Simulation summary

Calculations on Ag1 O6 Sb1 W1 [No. 163] with r²SCAN yield a heat of formation of -1.56 eV per atom. Calculations on Ca3Mg [P4/mmm] with r²SCAN yield a heat of formation of -0.03 eV per atom. Calculations on Al1 Co1 Ti1 [No. 189] with r²SCAN yield a heat of formation of -0.46 eV per atom. Calculations on Ga2 Sr8 Zn1 [No. 12] with r²SCAN yield a heat of formation of -0.20 eV per atom. With r²SCAN, we obtain for N1 Ni2 W3 [No. 213] a heat of formation of -0.19 eV per atom. With r2SCAN+rVV10, we obtain for Fr2CrS2 [Ibam] a heat of formation of -1.11 eV per atom. Calculations on C$_{20}$H$_{14}$N$_{6}$PdS$_{4}$ [No. 2] with r2SCAN+rVV10 yield a heat of formation of 0.09 eV per atom. With r2SCAN+U+rVV10, we obtain for Br9 Ca1 K3 Mn2 [No. 164] a heat of formation of -1.71 eV per atom. With r2SCAN+rVV10, we obtain for C$_{13}$H$_{16}$FNO [No. 4] a heat of formation of -0.23 eV per atom. With r²SCAN, we obtain for Sc5Rh4In [P4/mmm] a heat of formation of -0.96 eV per atom. Calculations on Ga3 Ho1 [No. 166] with r²SCAN yield a heat of formation of -0.56 eV per atom. With r²SCAN, we obtain for ScPtZn4 [Pmma] a heat of formation of -0.46 eV per atom. Calculations on In3 Mg1 Pt2 Sr2 [No. 8] with r²SCAN yield a heat of formation of -0.78 eV per atom. Calculations on F5 N2 Sr4 [No. 71] with r²SCAN yield a heat of formation of -3.00 eV per atom. With r2SCAN+rVV10, we obtain for Al(SH)S [Pm] a heat of formation of -0.81 eV per atom. With r²SCAN, we obtain for Ce3 Ni1 Pb2 Pt2 Sn1 [No. 38] a heat of formation of -0.88 eV per atom.